Calculated properties

According to r2SCAN ΔSCF on r2SCAN+rVV10 geometries, a C atom (bonded to 3 H and Al; one of 2 alike) of intact adsorbed AlMe3 on amorphous Al2O3 with 7.2 F per nm² (coverage 0.90 per nm²) (remark: its lab check passed, but had no case like this; one small patch, and a learned potential made the glass; the surface is metastable, as it has a lower form; partly dissociated, with a bond stretched by over 18%; at best metastable, as a reacted form is lower; a bond of the surface opens) has a binding energy E$_{b}$ of the carbon 1s level with respect to the vacuum level of the surface without adsorbates (calibrated to one measured line) of 289.75 eV.

According to RPBE ΔSCF on r2SCAN+rVV10 geometries, a Cl atom (bonded to 3 Co of the surface; one of 2 alike) of reacted SiCl4 (split into Cl2Si (on Co) and 2 × Cl (on Co)) on pristine Co(0001) (areal coverage of 1.19 per square nanometer) (remark: not checked against measurements; other products may be lower) has a ΔBE(Cl 2p3/2) vs. Cl bonded to Si in SiCl$_{4}$(g) (adsorbate-free surface work function Φ added) of -3.15 eV.

At the r²SCAN level, Be on Ga's site next to interstitial H in beta-Ga2O3 [C2/m] (charge +1, at a 4-fold site of Ga, C1 symmetry, local vibrational mode: the highest of 3, mainly a stretch of O-H) (remark: a nearby empty level may soften the modes too much) shows a 1D anharmonic fundamental frequency along this mode of 3477 1/cm, a ν$_{anh}$(0→2) of 6777 1/cm, an anharmonically corrected fundamental band position after H-to-D exchange of 2563 1/cm, an anharmonic H/D frequency ratio of 1.357 and a relative frequency shift due to anharmonicity Δν$_{anh}$/ν$_{harm}$ of -4.7 %.

At the r²SCAN level, Al at the Σ7 (321) symmetric tilt boundary with a [$\bar{1}$11] tilt axis in fcc copper (substitutional at Cu site, 1.05 solute atoms/nm²) shows a shortest Al–Cu interatomic distance of 2.49 Å, an Al solute Bader net charge of 1.52 e and an expansion normal to the boundary relative to the clean boundary of 0.01 Å.

At the r²SCAN level, N on O's site in amorphous InGaZnO4 (cooled at 3 K/ps) (at an O site originally bonded to Ga at 1.88 Å, Zn at 2.02 Å, Zn at 2.10 Å, In at 2.29 Å, Fermi level at the conduction band minimum, against ½N2 and ½O2) (remark: a learned potential made the glass; not checked against measurements, and a related check on crystals missed; one site in one model) shows a formation energy in charge state -1 of 3.96 eV.

According to r²SCAN, an O atom (bonded to 3 In and 1 Zn; 3.44 Å from the defect) at interstitial H (charge +1; as a hydroxyl; nearest metals Zn at 2.4 Å, Zn at 2.6 Å, Zn at 2.6 Å, In at 2.7 Å and Zn at 2.8 Å) in amorphous In-Zn oxide (In:Zn = 1:2) (remark: such values missed their lab check; a learned potential made the glass) has a nuclear quadrupole coupling constant C_Q of ¹⁷O of 2.33 MHz and a quadrupole asymmetry parameter η of 0.54.

According to r²SCAN, the complex formed by a C self-interstitial and a substitutional Si impurity (C$_\text{i}$–Si$_\text{C}$) in cubic diamond (carbon) (charge -2, Cs symmetry, atom: the defect's C, with 3 C as neighbours) has an on-site force constant along the stiffest axis (all other atoms fixed) of 101.7 eV/Å², a self-force constant along the middle principal axis with the rest of the lattice frozen of 80.7 eV/Å² and a lowest eigenvalue of the single-atom Hessian (all other atoms frozen) of 6.34 eV/Å².

According to RPBE//rev-vdW-DF2, the reaction CH2CH* → C2H2* + H* on Si-terminated TiSi(210) (axes b < c < a) has a barrier height from the adsorbed reactant to the transition state of 0.88 eV.

According to B2GP-PLYP-D3(BJ)//ωB97X-D3(BJ), the gas-phase dissociative ionization e⁻ + SiCl2(OtBu) → SiCl(OtBu)⁺ + Cl + 2 e⁻ (remark: not checked against measurements) has a 0 K thermochemical threshold energy of 11.34 eV.

At the scalar-relativistic r2SCAN level, a two-atom system of uncharged He and O in free space (lowest state identified, negative values mean the oxygen end is negative) shows an electric dipole moment μ(r = 2 Å) of -0.10 D, an electric dipole moment μ(r = 2.2 Å) of -0.06 D and an electric dipole moment μ(r = 2.4 Å) of -0.03 D.

According to r²SCAN, the complex formed by a C-for-Si substitution and a C-for-Si substitution (CSi–CSi) in beta-silicon nitride [P6$_{3}$/m] (charge -4, C1 but nearly Cs symmetry, local vibrational mode: the 4th highest of 5 found about its light atoms, mostly of atoms other than the defect's C and C, in a phonon gap) (remark: the structure may be metastable in r2SCAN; further local modes may be missing) has a squared amplitude of the normalised mass-weighted eigenvector on a nearby Si atom (highest value among 3 such atoms) of 0.25, a normalized kinetic energy distribution (KED) weight in the mode for a neighboring N atom 1.19 Å away from the defect's C of 0.23, a fraction of the mode's kinetic energy on an N atom 1.43 Å from the defect's C (larger fraction of 2 such atoms) of 0.07, a fractional contribution to the mode's kinetic energy from the smaller contributor of 2 nitrogen atoms 1.43 Å from the defect's carbon of 0.07, a fraction of the mode's kinetic energy localized on the defect's C atom nearest to C of 0.07 and a mode localization (kinetic energy fraction) on the defect's C atom closest to N of 0.02.

At the B3LYP-D4/C-PCM level, the second transition state in the aqueous cleavage of the Si-O bond of Si(OH)2-O in the ring Si(OH)2O(SiH2O)3 (a cluster model of SiO2) by water (3 further explicit waters, in pure water, associative path; at this point: 2 H transfers) shows an internuclear distance of the scissile Si–O bond to the leaving group of 1.686 Å and a magnitude of the unstable-mode frequency of 586 1/cm.

At the r2SCAN+rVV10 level, polar orthorhombic (Pca21) HfO2 with Ca on 3.12% of the cation sites and compensating vacancies on 1.56% of the O sites ((001) film at -3% biaxial strain, one quasi-random Hf31CaO63 cell, uniform polarization reversal with oxygen crossing the cation planes, through Pbcm) (remark: not checked against measurements) shows an activation barrier for ferroelectric switching of 128.7 meV per formula unit, an energy of the switched state relative to the initial state, with the dopant sites unchanged of -0.1 meV per formula unit and a ferroelectric polarization P$_{s}$ along c, half of the total reversal 2P_s of 65.1 μC/cm2.

At the transition-state theory with Eckart tunneling on PW6B95-D3(BJ)//ωB97X-D3(BJ) level, the gas-phase protolysis Al(CH3)3 + CH3CH(CH3)OH → Al(CH3CH(CH3)O)(CH3)2 + CH4 (remark: the same calculation in ωB97M-V missed its lab check on rates; overstated, as the saddle lies below the reactants) shows a log10 of the bimolecular rate constant in cm³/(molecule·s) at 100 °C (high-pressure limit) of -12.5, a log10 of the bimolecular rate constant in cm³/(molecule·s) at 200 °C (high-pressure limit) of -13.0, a log10 of the bimolecular rate constant in cm³/(molecule·s) at 300 °C (high-pressure limit) of -13.4 and a log10 of the bimolecular rate constant in cm³/(molecule·s) at 400 °C (high-pressure limit) of -13.6.

According to ωB97M-V//ωB97X-D3(BJ), gaseous SnCl2(OEt) (name: dichloro(ethoxo)tin) (remark: the ion is at best metastable) has a cation relaxation energy (E$_{relaxed}$ − E$_{neutral}$ geometry) of -0.95 eV.

According to r2SCAN+rVV10, a Si atom (bonded to 3 C and Cl) of intact adsorbed SiMe3Cl on pristine W(110) (areal coverage of 0.88 per square nanometer) (remark: at best metastable, as a reacted form is lower) has a distance from Si to its nearest bonded C neighbour of 1.85 Å, a distance from Si to its farthest bonded C neighbor of 1.86 Å, a Si-Cl bond distance of 2.15 Å and a vertical position with respect to the top non-H surface atom prior to adsorption of 4.0 Å.

At the ωB97M-V//ωB97X-D3(BJ) level, the gas-phase dissociation CHBrI⁺ → CBrI + H⁺ (remark: not checked against measurements) shows a dissociation energy (T = 0 K) of 9.36 eV.

At the ωB97M-V/SMD//B3LYP-D4 level, aqueous-phase scission of the silicon–oxygen bond in Si(OH)$_{3}$-OSi(OH)$_{3}$ (a molecular model for SiO$_{2}$) by the OH⁻ ion (3 additional explicit water molecules, 1 M etchant, associative mechanism) (remark: this method missed its lab check) shows a contribution of the gas-phase electronic energy to Δ‡G at T = 25 °C of 43.5 kJ/mol, an implicit solvation contribution to the free energy barrier at 25 °C of 1.9 kJ/mol, a ZPE part of the Gibbs barrier (25 °C) of -4.8 kJ/mol, a thermal enthalpy term in the activation free energy at 25 °C of -2.4 kJ/mol and a −TΔ‡S (25 °C) of 5.4 kJ/mol.

At the optB88-vdW//rev-vdW-DF2 level, SiH$_{2}$Br* → SiHBr* + H* on the Si-terminated tetragonal WSi$_{2}$(112) surface (remark: the same calculation in rev-vdW-DF2 missed its lab check; the surface itself rearranges) shows a barrier height from the adsorbed reactant to the transition state of 0.56 eV.

At the transition-state theory on r2SCAN+rVV10 level, the reaction O-SiMe2(NMe2)* + H → O-SiMe(NMe2)* + CH4 (ligand's removal by a hydrogen atom; following O-H* + SiMe2(NMe2)2 → O-SiMe2(NMe2)* + HNMe2; the grafted Si is bonded to one O of the surface) on α-cristobalite SiO$_{2}$(101) with single silanols (one OH per surface Si) at 4.9 per nm² (1.63 nm² slab cell) (remark: not checked against measurements) shows a lg(r/s⁻¹) per free surface site, gas → TS, 1 Torr, 100 °C of -9.7, a lg(r/s⁻¹) per free surface site, gas → TS, 1 Torr, 200 °C of -6.5, a lg(r/s⁻¹) per free surface site, gas → TS, 1 Torr, 300 °C of -4.5 and a lg(r/s⁻¹) per free surface site, gas → TS, 1 Torr, 400 °C of -3.0.

At the transition-state theory on ωB97M-V//PBE0-D3(BJ) level, the gas-phase reaction SnH3Et → SnH2 + C2H6 (remark: not checked against measurements) shows a log10 of the HPL rate constant k∞ in s⁻¹ at 200 °C of -12.2, a log10 of the HPL rate constant k∞ in s⁻¹ at 300 °C of -7.6 and a log10 of the HPL rate constant k∞ in s⁻¹ at 400 °C of -4.4.

At the ωB97M-V//ωB97X-D3(BJ) level, the dissociation of CrOCl$_{3}$ into CrOCl$_{2}$ and Cl in the gas phase (remark: not checked against measurements; unsure, as CCSD(T) disagrees) shows a BDE at 0 K of 1.99 eV.

At the ωB97X-D3(BJ) level, gaseous YI3 (name: yttrium triiodide) shows a harmonic normal-mode frequency no. 1 of 6 counted from the lowest of 32 1/cm, a harmonic normal-mode frequency no. 2 of 6 counted from the lowest of 38 1/cm, a harmonic normal-mode frequency no. 3 of 6 counted from the lowest of 41 1/cm, a harmonic normal-mode frequency no. 4 of 6 counted from the lowest of 158 1/cm, a harmonic normal-mode frequency no. 5 of 6 counted from the lowest of 270 1/cm and a harmonic normal-mode frequency no. 6 of 6 counted from the lowest of 270 1/cm.

At the rev-vdW-DF2 level, tin substituted for one silicon atom 1.4 Å beneath the silicon-terminated (011) surface of RhSi with the MnP-type structure (indexed with b < a < c, Sn off-site after relaxation) shows a height of Sn relative to the top atomic plane of the clean surface of 0.81 Å, an off-centre displacement of the tin atom of 2.19 Å, a Sn–Rh NN distance of 2.64 Å, a Sn–Si NN distance of 2.71 Å, a net charge on tin (Bader partitioning) of 0.45 e and a greatest distance moved by a host atom of 0.95 Å.

According to HSE06, N_O in amorphous In-Ga-Zn-O (In:Ga:Zn = 2:3:1) (where the host O had one 1.83 Å bond to Ga and two bonds to In of 2.01 and 2.33 Å) (remark: a learned potential made the glass; not checked against measurements, and a related check on crystals missed; a single hole may be bound too weakly; one site in one model) has a (+1/0) donor level below the conduction band of 1.29 eV, a (0/−1) acceptor level below the conduction band of 1.00 eV, a (+1/0) donor level above the valence band of 1.54 eV and a (0/−1) acceptor level above the valence band of 1.83 eV.

According to r2SCAN+rVV10 with PBEsol's Born charges and ε∞, (Y, Al) co-substituted perovskite SrTiO$_{3}$ (2 Y on Sr sites and 2 Al on Ti sites per 8 formula units) (single stress-free SQS, space group P1, pseudocubic axes a ≤ b ≤ c, single-domain response at 0 K and constant strain) (remark: this method missed its lab check; the cell is polar, so this may be a frozen ferroelectric's response; omits the quantum motion that keeps real SrTiO3 non-polar) has a minimum eigenvalue of the total (electronic + ionic) dielectric tensor of 63.9, an intermediate principal static relative permittivity of 84.2 and a largest principal static dielectric constant of 106.

According to r2SCAN + a Boltzmann size-effect model, CaPd$_{2}$P$_{2}$ (calcium palladium phosphide) [I4/mmm] (J ⟂ [010] within the (101) surface plane, single crystal, Fuchs-Sondheimer-type diffuse surfaces with p = 0) (remark: not checked against measurements; its bulk resistivity comes from a calculation that missed its lab check) has a line resistivity at 295 K (5 nm CD, aspect ratio 1) of 29.9 μΩ-cm, a line resistivity at 295 K (10 nm CD, aspect ratio 1) of 22.2 μΩ-cm and a line resistivity at 295 K (20 nm CD, aspect ratio 1) of 18.3 μΩ-cm.

According to transition-state theory on optB88-vdW//r2SCAN+rVV10, the reaction Mo(PhEt)2 → Mo(PhEt)* + PhEt* (Mo(PhEt)2 = bis(ethylbenzene)molybdenum) at a full inhibitor layer of ethanol (bound by EtOH → C2H5O* + ½ H2; 6.7 per nm²) on bare TiN(100) surface (1.78 nm² periodic slab, gas held at 10 Pa) (remark: not checked against measurements; a structure isn't fully relaxed; a surface atom is drawn up, over an unknown barrier; from a constrained structure, not a true saddle; its electronic state is in doubt; the final products' energy is unknown; with estimated vibrations) has a base-10 logarithm of the per-site net rate in s⁻¹ at 150 °C, assuming no competing reactions of -89.7, a base-10 logarithm of the per-site net rate in s⁻¹ at 250 °C, assuming no competing reactions of -72.9 and a base-10 logarithm of the per-site net rate in s⁻¹ at 350 °C, assuming no competing reactions of -61.5.

According to transition-state theory on r2SCAN+rVV10, the ligand transfer F* + Al(CH3)3 → CH3* + AlF(CH3)2, which hands CH3 to the added Zr atom (originally bonded to 6 F) on β-ZrF$_{4}$(100) with one ZrF$_{4}$ adunit (lateral cell area of 1.54 nm²) (remark: this method missed its lab check on barriers; a lower path may exist; the products lie above the transition state) has a log10 of the kinetic constant in s⁻¹ for the adsorbed molecule passing over the barrier at 150 °C of 6.3, a log10 of the kinetic constant in s⁻¹ for the adsorbed molecule passing over the barrier at 250 °C of 7.6 and a log10 of the kinetic constant in s⁻¹ for the adsorbed molecule passing over the barrier at 350 °C of 8.4.

According to ωB97M-V//r2SCAN+rVV10, the reaction SiH2Cl2(g) + H* → SiHCl2* + H2(g) (exchange with a surface group; the two bonds swap partners) at a surface Ge atom on H-covered Ge(001)-2×1 (2.56 nm² cell) (remark: not checked against measurements; a lower path may exist) has an E$_{a}$ (relative to the adsorbed state) of 2.50 eV, a transition state energy with respect to the isolated reactants of 2.15 eV, a reverse barrier height with respect to the products in their adsorbed state of 2.69 eV and a max(E$_{j}$ − E$_{i}$) over all states i and later states j of the reaction path, including the desorbed state of 2.50 eV.

According to HSE06 on r2SCAN+rVV10 geometries, a 4-layer stack of MoSe2 in AbA BcB CaC AbA stacking (sites lettered from the bottom, anions in capitals) (remark: not checked against measurements) has a fraction of the CBM probability density in layer 1 from the bottom of 27 %, a fraction of the CBM probability density in layer 2 from the bottom of 42 %, a fraction of the CBM probability density in layer 3 from the bottom of 25 % and a fraction of the CBM probability density in layer 4 from the bottom of 6 %.

At the rev-vdW-DF2 level, NH adlayer on Al-terminated RuAl(100) (simulation cell of 1.07 nm² in the surface plane) shows a surface work function at 7.4 adsorbates/nm² of 3.70 eV, an average net Bader charge on each adsorbate at 7.4 nm^-2 of -1.41 e, a surface work function at 9.3 adsorbates/nm² of 3.59 eV, an average net Bader charge on each adsorbate at 9.3 nm^-2 of -1.41 e, a surface work function at 11.2 adsorbates/nm² of 3.47 eV and an average net Bader charge on each adsorbate at 11.2 nm^-2 of -1.41 e.